{"formula": "skutterudite Sn3Ir2S3", "sg": "R-3", "xc": "r2SCAN", "E_f [eV atom⁻¹]": -0.6}
{"formula": "spinel ZnFe2O4", "sg": "Fd-3m", "xc": "r2SCAN", "E_f [eV atom⁻¹]": -1.7, "experiment": "formation enthalpy = -1171.6 kJ/mol, or -1.7347 eV/atom (298 K)"}
{"formula": "Ni5GaAl2", "sg": "Cmmm", "xc": "r2SCAN", "E_f [eV atom⁻¹]": -0.5}
{"formula": "Tm3AsS2", "sg": "Immm, no. 71", "xc": "r2SCAN", "E_f [eV atom⁻¹]": -2.1}